amorphous SiO2 surface with an OH density of 4.1 nm⁻², reaction [C5H9O2]* + Ru(tmm)(CO)3 → [C5H9O2]Ru(tmm)(CO)2* + CO (Ru(tmm)(CO)3 = tricarbonyl(trimethylenemethane)ruthenium) at a full inhibitor layer of pivalic acid (bound by tBuCOOH + OH* → C5H9O2* + H2O; 2.8 per nm²), 1.45 nm² cell; rev-vdW-DF2//r2SCAN+rVV10 (remark: not checked against measurements; one patch of a glass that a learned potential made; the slab has a lower form); reaction energy (from the separated reactants to the adsorbed products): 1.21 eV; reaction energy (from the separated reactants to the separated products): 1.32 eV
zinc oxide ZnO, lithium substituting for zinc next to a hydrogen interstitial, charge 0, atom: Zn with 4 O at 1.96 to 2.00 Å and 1 Li at 2.61 Å, 2.6 Å from the defect; HSE06 ΔSCF on r2SCAN geometries (remark: such values missed their lab check, which had only other elements); core-level Zn 2p binding-energy shift (relative to the perfect crystal): -0.04 eV
interstitial O in amorphous In-Ga-Zn oxide (In:Ga:Zn = 1:3:6), at a site where it rests at charge 0 as a peroxide ion, with O bonded to Ga at 1.95 Å, Zn at 2.00 Å, Zn at 2.23 Å, and O bonded to In at 2.31 Å, In at 2.36 Å, Fermi level at the conduction band minimum, against ½O2; hybrid DFT (HSE06) (remark: a learned potential made the glass; not checked against measurements, and a related check on crystals missed; one site in one model; includes a lasting rearrangement of the glass); formation energy (charge -2): -1.22 eV
InF3 in its bulk form (R-3c), etch reaction InF3(s) + HNMe2(g) → InF2(NMe2)(g) + HF(g); rev-vdW-DF2//r2SCAN+rVV10 (remark: only r2SCAN+rVV10 has a lab check's verdict); overall reaction energy per atom removed: 3.24 eV